Within DFT (PBEsol), PdPtSe2Te2 (P2/m, no. 10) ((1+1) SL) is found to have a Se–neighbour distance averaged over the 3 closest atoms of 2.533 angstrom and a Te–neighbour distance averaged over the 3 closest atoms of 2.691 angstrom.
Within DFT (LDA), Li2SeO3 (Cc) is found to have a Se–neighbour distance averaged over the 3 closest atoms of 1.727 angstrom.